[r²SCAN with HSE06 band edges] Sn on CdSe(000-1) (remark: this method failed a lab check: a barrier's change between two contacts on one III–V crystal; this method failed a lab check: a barrier's change between two nitrides or other such compounds on Si or Ge): n-type SBH = -0.20 eV, p-type SBH = 1.61 eV
[r²SCAN+rVV10 with HSE06 band edges] Cmcm ZrSi2(010) on P63mc AlN(11-20) (remark: this method failed a lab check: a barrier's change between two metals on one substrate): n-type SBH = 2.25 eV, p-type SBH = 3.39 eV
[r²SCAN with HSE06 band edges] VIr contact on 6H-SiC(000-1) (remark: this method failed its lab check): n-type SBH = 0.79 eV, p-type SBH = 2.11 eV
[r²SCAN with HSE06 band edges] Ta2Co contact on β-Ga2O3(100) (remark: this method failed its lab check): n-type SBH = 0.16 eV, p-type SBH = 4.03 eV
[r²SCAN with HSE06 band edges] Au contact on InAlP2(001) (remark: this method failed a lab check: a barrier's change between two contacts on one III–V crystal; this method failed a lab check: a barrier's change between two nitrides or other such compounds on Si or Ge): n-type SBH = 1.25 eV, p-type SBH = 0.98 eV
[r²SCAN+rVV10 with HSE06 band edges] MoTe2 monolayer on a Bi(01-12) electrode (remark: this method failed a lab check: a barrier's change between two contacts, against spectra): n-type SBH = 0.489 eV, p-type SBH = 0.887 eV
[r²SCAN+rVV10 with HSE06 band edges] Rh(111) deposited on TiO2(101) (rutile type): n-type SBH = 0.96 eV [expt.: Rh on TiO2 (rutile): Schottky barrier for electrons = 0 eV (n-type, in hydrogen atmosphere)]
[r²SCAN with HSE06 band edges] Hf2Pd on BP(001) (remark: this method failed its lab check): n-type SBH = 0.76 eV, p-type SBH = 1.19 eV
[r²SCAN with HSE06 band edges] Ti2Ga contact on GaN(000-1) (remark: this method failed its lab check): n-type SBH = 1.05 eV, p-type SBH = 2.11 eV
[r²SCAN with HSE06 band edges] AuCu3 contact on AlGaN2(10-10) (remark: this method failed its lab check): n-type SBH = 2.15 eV, p-type SBH = 2.04 eV
[r²SCAN with HSE06 band edges] Ag3Sn on Si(001) (remark: this method failed its lab check): n-type SBH = 0.59 eV, p-type SBH = 0.53 eV
[r²SCAN with HSE06 band edges] HfRu contact on ZnO(0001) (remark: this method failed its lab check): n-type SBH = -0.43 eV, p-type SBH = 2.93 eV
[r²SCAN+rVV10 with HSE06 band edges] P63/mmc Co(0001) on Fm-3m Mg2Sn(111) (remark: this method failed a lab check: a barrier's change between two metals on one substrate): n-type SBH = -0.18 eV, p-type SBH = 0.22 eV
[r²SCAN with HSE06 band edges] PtSi on Si(110), with segregated P (remark: this method failed its lab check): n-type SBH = 0.52 eV, p-type SBH = 0.60 eV
[r²SCAN+rVV10 with HSE06 band edges] cubic TiRu(110)/monoclinic Al2O3(100) contact (remark: this method failed a lab check: a barrier's change between two metals on one substrate): n-type SBH = 1.95 eV, p-type SBH = 4.68 eV
[r²SCAN+rVV10 with HSE06 band edges] monolayer WS2 on TiS2 (remark: this method failed a lab check: a barrier's change between two contacts, against spectra): n-type SBH = 1.901 eV, p-type SBH = 0.166 eV